[r²SCAN] ruthenium manganese germanide Ru2MnGe in P4/mmm: cell volume per atom = 13.3 Å^3/atom
[r²SCAN] zirconium beryllium arsenide Zr6BeAs2 in P-62m: cell volume per atom = 19.4 Å^3/atom